Calculated properties

compound & space group & system & functional & compression modulus [GPa] & measured \\
\hline
GePtTi & P2$_{1}$/m, No. 11 & - & PBEsol & 169 & - \\
RbAgSiF6 & P312 & - & SevenNet-0+D3(BJ) (machine-learned potential) & 23 & - \\
CFe$_{2}$SnW & P4/mmm, No. 123 & with the lattice vectors of Fe$_{2}$CrCSn & r2SCAN & 254 & - \\
CsTlAg2Br4 & I222 & - & r2SCAN & 11 & - \\
CdCu$_{2}$S$_{3}$SeSi & Cm, No. 8 & - & MACE-MPA-0 (machine-learned potential) & 65 & - \\
Rb4HClBr2 & P2/m & - & r2SCAN & 14 & - \\
CoGaGe & P4/nmm, No. 129 & - & PBEsol & 136 & - \\
I$_{4}$In$_{3}$Rb & Cmmm, No. 65 & - & PBEsol & 16 & - \\
Ag$_{4}$Fr$_{3}$Rb & Pmmm, No. 47 & - & r2SCAN & 9 & - \\
NaRhS$_{2}$ & R3m, No. 160 & - & r2SCAN & 75 & - \\
CsCl-type NiTi & - & - & HSE06 & 175 & bulk modulus = 140 GPa (B2) \\
AlNb$_{2}$Ta & P4/mmm, No. 123 & - & PET-OMat-S (machine-learned potential) & 160 & - \\
Au$_{3}$CoNi$_{4}$ & Cmmm, No. 65 & - & EAM (force field) & 141 & - \\
CuF$_{6}$Pb & P-31c, No. 163 & - & SevenNet-0 (machine-learned potential) & 24 & - \\
Cd3Zn2STe4 & Cm & - & PBEsol & 48 & - \\
Al$_{2}$Au$_{2}$Sc$_{3}$Zn$_{2}$ & Cm, No. 8 & - & r2SCAN & 98 & - \\